At the PBE level, As substituting for P in GaInP2 [C2/m] (1 in 18) shows an average DOS within approximately ±0.4 eV of the Fermi level of 0.466 states/eV per atom.
According to PBEsol, Sc2BiO4Br [P4/mmm] has an electron band mass of 0.84 m₀.
According to PBE+D3(BJ), an ultrathin sheet of BiSb3S3Te3 [Cm] (1 layer) (remark: doubtful) has an E_vac − E_VBM of 5.80 eV.
According to SevenNet-0+D3(BJ) (machine-learned potential), a (1 1 0)-oriented surface of GaAlN2 [P4/mmm] (6.2 Å film) has a specific surface energy of 1.36 J/m^2.